Simulation summary

r2SCAN on r2SCAN+rVV10 geometries gives an F atom (bonded to Mo; F-Mo 1.83 Å; one of 2 alike) of intact adsorbed MoF6 on pristine (101) facet of anatase TiO2 (surface coverage 0.86 nm⁻²) (remark: at best metastable, as a reacted form is lower) a net Bader charge of the fluorine atom in the ground state of -0.53 e, a net Bader charge of the core-ionized fluorine atom, core-hole charge included of 0.05 e, a screening electrons gained by the adsorbate with the core hole (Bader count, which overstates charge transfer) of 0.25 and a max–min spread in initial-state F 1s chemical shifts among like atoms of 0.07 eV.
r2SCAN meta-GGA predicts that an O atom (bonded to 1 Ga and 2 Zn; 3.65 Å from the defect) at an O vacancy holding two H (charge +2; as one H on metal and a hydroxyl; the missing O was bonded to 2 Ga and 1 Zn; nearest metals Ga at 1.7 Å, Zn at 2.0 Å, Ga at 2.9 Å, Zn at 3.0 Å and Ga at 3.3 Å) in amorphous Ga-Zn-O with Ga:Zn = 1:5 (remark: such values missed their lab check; a learned potential made the glass) has a ¹⁷O quadrupolar coupling constant C_Q of 4.63 MHz and an EFG asymmetry parameter η of 0.71.